Calculations on Si–C scission (cluster: Si(OH)3-CH3, model for: low-k SiCOH, etchant: aq. F⁻) (1 M etchant, no further explicit water, associative path) with ωB97M-V/SMD//B3LYP-D4 (remark: this method missed its lab check; with so few waters the separated reactants lie too high, so the etchant seems too reactive) yield a relative electronic energy of the pre-reactive complex (separated reactants set to zero) of -54.0 kJ/mol, a ΔE‡_el (separated reactants → TS1, Si-F bond formation) of -39.9 kJ/mol, an E_el(adduct intermediate) − E_el(separated reactants) of -60.7 kJ/mol, an electronic energy of TS2 (Si-C bond cleavage and H transfer) relative to the separated reactants of 61.0 kJ/mol and an electronic energy of the exit-channel complex relative to the separated-reactant asymptote of -136.0 kJ/mol. Calculations on Si-Ge bond oxidation by H2O2 + HCl in water (SiGe, cluster model SiH3-GeH3) (one-step oxidation by 1 molar preassociated etchant with 3 added explicit waters) with ωB97M-V/SMD//B3LYP-D4 (remark: this method missed its lab check) yield a relative electronic energy of the pre-reactive complex (separated reactants set to zero) of -17.1 kJ/mol, an electronic energy of the transition state relative to the separated reactants (Si-O forms, Ge-O forms, Si-Ge breaks, O-O breaks and 2 H transfers) of 86.2 kJ/mol and an electronic energy of the exit-channel complex relative to the separated-reactant asymptote of -461.7 kJ/mol. Calculations on H3PO4-promoted Si–N hydrolysis of the silicon nitride model cluster SiF3-NHSi(NH2)3 in water (extra explicit waters: 3, etchant: 1 M, mechanism: associative) with ωB97M-V/SMD//B3LYP-D4 (remark: this method missed its lab check) yield a relative electronic energy of the pre-reactive complex (separated reactants set to zero) of -79.0 kJ/mol, a ΔE‡_el (separated reactants → TS1, Si-O bond formation) of -56.7 kJ/mol, a ΔE_el (separated reactants → INT1 adduct) of -77.7 kJ/mol, a ΔE_elec of the H-transfer transition state TS2 vs. separated reactants of -66.2 kJ/mol, a ΔE_elec of INT2 (adduct) vs. separated reactants of -120.1 kJ/mol and a ΔE(TS3, H transfer) relative to isolated reactants of -92.8 kJ/mol. With ωB97M-V/SMD//B3LYP-D4, we obtain for rupture of the Ga-N linkage in the Ga(NH2)2(NH3)-NHGa(NH2)2(NH3) cluster (a model of GaN) by H2O2 with its O-O bond intact, in water (microsolvated by 3 extra waters, 1 mol/L etchant, metal binds the entering ligand first) (remark: this method missed its lab check; includes the metal's uptake of water; the metal may hold too few waters; forms with a further bridge, which can be much lower, were left out) a relative electronic energy of the pre-reactive complex (separated reactants set to zero) of -220.9 kJ/mol, a ΔE‡_el (separated reactants → TS1, Ga-O bond formation) of -189.8 kJ/mol, an electronic energy of the pre-cleavage intermediate bearing a new non-water ligand on the metal, referenced to the free reactants of -212.3 kJ/mol, an E_el(TS2, Ga–N cleavage) − E_el(separated reactants) of -162.7 kJ/mol and an electronic energy of the exit-channel complex relative to the separated-reactant asymptote of -220.6 kJ/mol.